crystal & symmetry & case & theory & remark & result \\
\hline
ZnInGaO4 (indium gallium zinc oxide) & R3m, No. 160 & lithium on the zinc site, modeled as ordered, q = -1 defects at 1E20/cm³, no phonon scattering by electrons or holes & PBEsol (partly with r2SCAN force constants) + T-matrix and Boltzmann transport & the same calculation in r2SCAN missed its lab check on dopants that give free carriers; the real, disordered material conducts heat much less well & mean phonon-defect scattering rate from the mass change alone (1.5 THz) 0.39 ns⁻¹ \\
beta-silicon nitride & - & strontium on the silicon site, charge state -2, off-site Sr (interstitial–vacancy-like), free-carrier scattering neglected, defect concentration 1×10²⁰ cm⁻³ & PBEsol (partly with r2SCAN force constants) + T-matrix and Boltzmann transport & the same calculation in r2SCAN missed its lab check on dopants that give free carriers; this method makes the pure crystal's conductivity far too high & mean phonon-defect scattering rate from the mass change alone (2 THz) 0.86 ns⁻¹; mean phonon-defect scattering rate from the mass change alone (3 THz) 6.7 ns⁻¹; mean phonon-defect scattering rate from the mass change alone (4 THz) 23 ns⁻¹; mean phonon-defect scattering rate from the mass change alone (6 THz) 130 ns⁻¹; mean phonon-defect scattering rate from the mass change alone (8 THz) 74 ns⁻¹; mean phonon-defect scattering rate from the mass change alone (12 THz) 54 ns⁻¹ \\
monoclinic gallium(III) oxide & - & strontium on the gallium site, octahedrally coordinated Ga site, q = -1, defect density 1e20 cm⁻³, without phonon-carrier scattering & PBEsol (partly with r2SCAN force constants) + T-matrix and Boltzmann transport & the same calculation in r2SCAN missed its lab check on dopants that give free carriers; the longest shear waves are probably too slow & mean phonon-defect scattering rate from the mass change alone (1 THz) 0.0063 ns⁻¹ \\